Calculated properties

trigonal In3Sb2 [#164] by r²SCAN+rVV10 => occupied Sb 5p band center relative to the Fermi level -3.18 eV
Sc4GeC2Sb [P-6m2] by r²SCAN => occupied C 2p band center relative to the Fermi level -2.11 eV, number of electrons in occupied 5s states per Sb atom 1.7, occupied Sb 5s band center relative to the Fermi level -9.63 eV, number of electrons in occupied 5p states per Sb atom 3.6, occupied Sb 5p band center relative to the Fermi level -3.17 eV
orthorhombic Bi2SnIn2Ba [#26] by r²SCAN+rVV10 => occupied Sn 5s band center relative to the Fermi level -6.99 eV, number of electrons in occupied 5p states per Sn atom 2.6, occupied Sn 5p band center relative to the Fermi level -2.71 eV, number of electrons in occupied 6s states per Bi atom 1.8, occupied Bi 6s band center relative to the Fermi level -10.99 eV, number of electrons in occupied 6p states per Bi atom 3.5
tetragonal Ga2CuS4 [#111] by r²SCAN => occupied S 3p band center relative to the Fermi level -2.86 eV
Y2NiAs2 [P63/mmc] by r²SCAN => occupied As 4p band center relative to the Fermi level -3.22 eV
rhombohedral Sn3Cu3S8 [#166] by r²SCAN => occupied S 3p band center relative to the Fermi level -3.64 eV
orthorhombic Ag5LaSe4 [#71] by r²SCAN => occupied Se 4p band center relative to the Fermi level -3.13 eV
Ag4Sb3S8 [R-3m] by r²SCAN => occupied S 3p band center relative to the Fermi level -3.30 eV
rhombohedral SnPu3K3S8 [#166] by r²SCAN+rVV10 => occupied Sn 5s band center relative to the Fermi level -7.74 eV, number of electrons in occupied 5p states per Sn atom 1.8, number of electrons in occupied 3p states per S atom 4.7, occupied S 3p band center relative to the Fermi level -2.96 eV
rhombohedral Hf2SbTe2 [#166] by r²SCAN+rVV10 => occupied Te 5s band center relative to the Fermi level -11.59 eV, number of electrons in occupied 5p states per Te atom 4.3, occupied Te 5p band center relative to the Fermi level -3.17 eV
monoclinic Y4SbAsTe2 [#10] by r²SCAN+rVV10 => occupied As 4s band center relative to the Fermi level -11.44 eV, number of electrons in occupied 4p states per As atom 4.0, occupied As 4p band center relative to the Fermi level -3.35 eV, number of electrons in occupied 5s states per Te atom 1.6, occupied Te 5s band center relative to the Fermi level -12.59 eV, number of electrons in occupied 5p states per Te atom 4.6
orthorhombic GaYbCsS3 [#63] by r²SCAN+rVV10 => occupied Ga 4s band center relative to the Fermi level -9.32 eV, number of electrons in occupied 4p states per Ga atom 1.7, number of electrons in occupied 3p states per S atom 4.7, occupied S 3p band center relative to the Fermi level -4.27 eV